compound, symmetry, case, theory, remark, result
monoclinic HfO2, P21/c, "C on O's site next to Lu on Hf's site, charge +2, spin 1/2, on the O site with 3 Hf at a mean 2.08 Å, about C1 symmetry, nucleus: O with 1 C at 1.37 Å, 1 Hf at 2.13 Å and 1 Lu at 2.28 Å, 1.37 Å from the atom with the most spin", HSE06, -, p-orbital spin population in the atom's PAW sphere 0.090 electrons
"hydroxylated anatase TiO2(001), with 4.7 terminal OH per nm²", -, "surface Ti atom (bonded to 5 O, and to N of the adsorbate; 1.5 Å below the adsorbate-free surface's top heavy atom) beside intact adsorbed SiMe2(NMe2)2, coverage 0.78 per nm²", r2SCAN+rVV10, "the real surface's full reconstruction is left out; at best metastable, as a reacted form is lower", minimum Ti–O bond length 1.82 Å; longest Ti–O bond length 2.05 Å; r(Ti_surf–N_ads) 2.39 Å
P in-diffusion saddle point at the (110)-oriented Mo surface, -, "1.8 × 10¹⁴ P atoms/cm², between the preferred adsorption site and the preferred site up to 2.15 Å below the surface", rev-vdW-DF2, the saddle leads to a state with a displaced host atom, height of P relative to the top atomic plane of the clean surface -2.14 Å; minimum P–Mo interatomic distance 2.16 Å; q_Bader(P) -0.80 e
gas-phase dissociation CrCp(CO)2(NO) → CrCp(CO)2 + NO, -, -, B2GP-PLYP-D3(BJ)//ωB97X-D3(BJ), not checked against measurements; the double hybrid and the other functionals disagree; spin-contaminated, ΔE_diss(0 K) 4.58 eV
hexagonal vanadium aluminium carbide, "P63/mmc, hexagonal", "vacancy-assisted manganese migration, substitutional on the Al site, paired with V_Al", PBEsol on r2SCAN geometries, the same calculation in r2SCAN missed its lab check; diffusion in real samples may be far faster, Q with thermal equilibrium vacancies (relative to bulk Al) 3.96 eV
reaction in water of the HF2⁻ anion with the silicon nitride model compound Si(OH)3-NHSiH3 to break the Si–N bond, -, "associative pathway, 4 additional explicit waters, etchant concentration 1 mol/L", LC-ωPBE-D3(BJ)/SMD//B3LYP-D4, this method missed its lab check, "Gibbs free energy of the reactant complex relative to the separated reactants at 25 °C 19.4 kJ mol⁻¹; Gibbs energy of activation for TS1 measured from the separated reactants (Si-F formation and H transfer, 25 °C) 50.6 kJ mol⁻¹; relative Gibbs energy of intermediate 1 (adduct, 25 °C, separated reactants = 0) 34.5 kJ mol⁻¹; G(TS2) − G(separated reactants) for H transfer at 25 °C 49.3 kJ mol⁻¹; Gibbs free energy of the second intermediate (adduct) relative to the separated reactants at 25 °C 3.3 kJ mol⁻¹; Gibbs free energy of TS3 (Si-N bond cleavage) relative to the separated reactants at 25 °C 7.7 kJ mol⁻¹"
reaction TiCl4* + SiH3* → TiCl3* + SiH3Cl* on Si/Ti-terminated C54-TiSi2(131) (axes a < b < c), -, -, rev-vdW-DF2, "the saddle has no imaginary mode on a rigid slab; the barrier may be too low, as DFT didn't follow the whole path", d(Ti–Cl) at the transition state for the bond being cleaved 3.33 Å; length of the forming Cl-Si bond in the transition state 2.34 Å; net Bader charge of the adsorbate at the transition state -1.03 e; ΔE_ZPE‡ for the forward reaction -0.01 eV
amorphous SiO2 with 1.4 free OH groups per nm², -, "one impact of a neutral 25 eV O atom, normal incidence, impact line 0.34 Å from an O atom 0.6 Å below the top and 1.46 Å from a Si atom 1.2 Å below the top, slab at 0 K, at peak force on the projectile", RPBE on r2SCAN geometries, "not checked against measurements; one trajectory, not a mean; a learned potential made the glass", "potential energy U, with U = 0 for the slab at rest and the projectile infinitely far away 10.96 eV"
pristine GaAs(110), -, "C atom (bonded to 3 H and N; one of 6 alike) of intact adsorbed SiH(NMe2)3, adsorbed at an areal density of 0.74/nm²", HSE06 ΔSCF on r2SCAN+rVV10 geometries, "its lab check passed, but had no case like this", "C 1s BE (vs. E_vac of the adsorbate-free surface, one-point calibration to experiment) 291.18 eV"
Ir(C2H4)2(C5H7O2) on Al-precovered Ir(211) (4.4 Al per nm²), -, "1.82 nm² cell, acac: acetylacetonate", rev-vdW-DF2, an adsorbed state may be short-lived, net charge of the adsorbed species by Bader analysis -1.95 e
beta-gallia, -, "F_O-Li_Ga associate, charge +1, spin 1, on the Ga site with 4 O at a mean 1.84 Å and the O site with 3 Ga at a mean 1.91 Å, about Cs symmetry, nucleus: Ga with 6 O at 1.93 to 2.07 Å, 2.01 Å from the atom with the most spin, mean of 2 alike", PBEsol on HSE06 geometries, the isotropic part lacks core polarization, isotropic hyperfine parameter a(⁶⁹Ga) -29.2 MHz; dipolar hyperfine coupling T(⁶⁹Ga) (A∥ = A_iso + 2T) -0.27 MHz
ordered Hf0.5Zr0.5O2, "Pc, monoclinic", "C_O-Ti_Hf associate, polar orthorhombic phase, Hf and Zr in alternate (001) planes, charge -1, spin 1/2, on the O site with 2 Hf and 1 Zr at a mean 2.11 Å, about C1 symmetry, nucleus: O with 1 Hf at 2.07 Å, 2 Zr at 2.08 to 2.19 Å and 1 Ti at 2.42 Å, 2.79 Å from the atom with the most spin", PBEsol on HSE06 geometries, this charge is never the stable one, ¹⁷O Fermi contact term -16.7 MHz; anisotropic ¹⁷O hyperfine coupling constant b (A∥ = a + 2b) -4.77 MHz; ¹⁷O quadrupolar coupling constant CQ -1.51 MHz; net unpaired spin inside the atomic Voronoi polyhedron 0.036 electrons
"2D PbGeSSe sheet with the SnS prototype structure, Ge and Se on the upper face and Pb and S on the lower face", -, "polar displacement along the zigzag axis, polar-form lattice", r2SCAN+rVV10, not checked against measurements, total-energy difference E − E(polar) 86.09 meV per 4-atom cell
amorphous In-Ga-Zn-O (In:Ga:Zn = 1:4:1), -, "O atom (bonded to 1 In and 2 Ga; 2.80 Å from the defect) at interstitial H (charge +1; as a hydroxyl; nearest metals Ga at 2.4 Å, Ga at 2.6 Å, In at 2.6 Å, Zn at 2.8 Å and In at 3.3 Å)", r2SCAN, such values missed their lab check; a learned potential made the glass; includes a lasting rearrangement of the glass, NQCC C_Q for ¹⁷O 6.06 MHz; electric-field-gradient (EFG) asymmetry η 0.48
"Hf0.5Zr0.5O2:(Al,P) in the polar Pca2₁ phase, on 3.12% and 3.12% of cation sites respectively", -, "zero external stress, single Hf15Zr15AlPO64 SQS cell, concerted ferroelectric switching via tetragonal geometry", HSE06 on r2SCAN+rVV10 geometries, the tetragonal structure is distorted, calculated bandgap (at the transition state) 5.55 eV
cubic ruthenium monoaluminide, "Pm-3m, cubic", "Ca solute, chemical-potential range limited by precipitation of the pure elements or by vacancies forming spontaneously, without other compounds as competing phases", optB86b-vdW on r2SCAN geometries, the same calculation in r2SCAN missed its lab check; this route is in doubt, "Q (V_Ru mechanism, equilibrium, Ru-rich, from the most stable site) 3.67 eV; activation energy for Al-vacancy-mediated diffusion at equilibrium under Ru-rich conditions, referenced to the most stable site 5.26 eV; activation energy for Ru-vacancy-mediated diffusion at equilibrium under Al-rich conditions, referenced to the most stable site 2.27 eV; Q (V_Al mechanism, equilibrium, Al-rich, from the most stable site) 8.88 eV"
single tantalum atom on the (110) face of rhodium, -, -, transition-state theory on RPBE with PBEsol's prefactor, "the same calculation in r2SCAN+rVV10 missed its lab check on barriers; the adatom is metastable, as it's lower once it enters or rearranges the surface", per-path rate constant for hopping in the lowest-barrier direction at 25 °C 9.3e+06 s⁻¹; per-path rate constant for hopping in the lowest-barrier direction at 100 °C 1e+08 s⁻¹; per-path rate constant for hopping in the lowest-barrier direction at 250 °C 1.6e+09 s⁻¹; per-path rate constant for hopping in the lowest-barrier direction at 400 °C 7.6e+09 s⁻¹
tetragonal dititanium nitride, "P42/mnm, tetragonal", "vacancy-assisted gallium migration, substitutional on the Ti site, paired with V_Ti", optB86b-vdW on r2SCAN geometries, the same calculation in r2SCAN missed its lab check, diffusion activation energy at constant vacancy concentration 1.80 eV
ZrN, Fm-3m, "randomly placed Mo atoms on Zr sites, 2.9 per 100 lattice sites, or 6% of the Zr sites, atoms at rest, averaged over directions", PBEsol + Kubo-Greenwood, -, residual (zero-temperature) resistivity 25.6 μΩ-cm; residual resistivity per unit defect concentration 8.9 μΩ cm per % of sites
ferroelectric LN, -, "Mn_Li defect, chemical potentials referenced to the elemental phases", rev-vdW-DF2 with HSE06 band edges, not checked against measurements, "formation energy (EF = Eg/2) -0.14 eV; energetically most favorable charge state, Fermi level halfway between VBM and CBM 3 e"
single Ga-for-Co substitution 3.8 Å under the mixed Co–Si termination of CoSi2(110), -, -, BEEF-vdW on rescaled rev-vdW-DF2 geometries, the same calculation in rev-vdW-DF2 missed its lab check on pure metals, "substitutional formation energy E_f (μ_Ga from gaseous GaH3 minus 3/2 H2, μ_Co from ferromagnetic solid Co) 1.00 eV"
GaF3(01-12) with one added GaF3 unit, -, "ligand transfer F* + SiCl4 → Cl* + SiFCl3, which hands Cl to the added Ga atom (originally bonded to 6 F), 2.01 nm² cell", r2SCAN+rVV10, not checked against measurements; includes a rearrangement after desorption; the product has a lower form, energy of the desorbed gaseous product relative to its adsorbed state -0.25 eV
unmodified ZrO2(001) in the monoclinic phase, -, "ordered monolayer of the amine C10H6F17N (R-NH2 → RNH2*, R = 1H,1H,2H,2H-perfluorodecyl), coverage 1.86 molecules nm⁻², 1 per surface cell", rev-vdW-DF2, this kind of calculation missed its lab check; such tilts were far too large, polar angle of the tail axis measured from the substrate normal 64 degrees
uncovered (0001) face of ruthenium, -, "band of the C-C stretch of CH bonded to two C and Ru (mixed with the bend of CH bonded to two C and Ru; the highest in wavenumber of 3 such; 2 modes per cell) at the reacting site before the step C5H5* → C5H4* + H* (earlier: Cp is adsorbed alone), cell area 1.0 nm²", rev-vdW-DF2, -, average bond length for the stretching mode 1.459 Å
decomposition of chemisorbed or physisorbed Hf(NH2)F2 to surface-bound Hf(NH2)F and F on Hf/N-terminated HfN(100), -, -, harmonic transition-state theory on r2SCAN+rVV10//rev-vdW-DF2, the same calculation in rev-vdW-DF2 missed its lab check on barriers, "200 °C forward rate constant, log10(k/s⁻¹) 2.3; 300 °C forward rate constant, log10(k/s⁻¹) 4.0; 400 °C forward rate constant, log10(k/s⁻¹) 5.2; log10 of the reverse rate constant in s⁻¹ at 300 °C, per site at unit coverages 5.3"
amorphous In-Ga-Zn-O (In:Ga:Zn = 5:1:3), -, "In atom (bonded to 6 O at 2.10 to 2.40 Å), pristine structure from quench run 5", HSE06 on r2SCAN geometries, "such values missed their lab check, which had only other elements; a learned potential made the glass", ¹¹⁵In nuclear quadrupole coupling constant (C_Q) -90 MHz
aqueous cleavage of the Si-O bond of Si(CH=CH2)(CH3)2-OSiH3 (a cluster model of a silylated oxide or low-k film) by F⁻, -, "associative pathway, 3 additional explicit waters, etchant concentration 1 mol/L", ωB97M-V/SMD//B3LYP-D4, this method missed its lab check, "Δ‡G at 25 °C (greatest increase from the reactants or any preceding local minimum) 82.8 kJ mol⁻¹; log₁₀(k_TST/s⁻¹) per bond (25 °C, [etchant] = 1 M) -1.7; decimal logarithm of the second-order Eyring rate coefficient per bond in dm³ mol⁻¹ s⁻¹ at 25 °C and infinite dilution -1.7"
"originally adsorbate-free Si(111) in the (2×2) adatom/rest-atom reconstruction, with 1.3 F nm⁻² added by adsorption", -, "reaction 1/2 F2(g) → F(surface), 1.53 nm² surface cell", rev-vdW-DF2//r2SCAN+rVV10, r2SCAN+rVV10 missed its lab check on metals, "avg. reaction energy, zero to current coverage -4.53 eV"
O-vacancy–S complex near the interface of SiO2 on the basal polar faces of 4H-SiC, -, "0.9 Å inside the amorphous SiO2 layer from interface 1, which it forms with the Si face ((0001)) of 4H-SiC", TASK, one site in one model; one charge is only metastable; its rebonding leaves an atom further out short of a bond; the same calculation in HSE06 missed its lab check, "trap energy ET − EV for the +2/+1 transition, with EV of 4H-SiC -0.95 eV"
cubic trimolybdenum silicide, "Pm-3n, cubic", Fe_i migration, optB86b-vdW on r2SCAN geometries, not checked against measurements, "migration barrier in all three dimensions 0.92 eV; formation energy of the highest transition state for Fe migration, referenced to bulk Fe 5.38 eV"
one Br atom on free-standing monolayer h-BN with a Stone-Wales defect, -, "the relaxed defect's two sides differ, and one is called the upper, at the transition state for passing through", r2SCAN+rVV10, bonds of the sheet break open; new bonds form within the sheet; the guest pulls one of the sheet's atoms from its place; the atom heals the defect, calculated zone-center energy gap in a periodic sheet of 72 atoms 2.76 eV
alpha-aluminium oxide, "R-3c, rhombohedral", "Ga_Al-Ga_Al associate, charge -1, spin 1/2, about C1 symmetry, nucleus: O with 3 Al at 1.81 to 1.92 Å and 1 Ga at 2.00 Å, 2.0 Å from the atom with the most spin", HSE06, this charge is never the stable one, p-orbital spin population in the atom's PAW sphere 0.073 electrons